{"formula": "A15 Mo3Sn", "xc": "PBEsol", "volume [Å³/atom]": 16.2}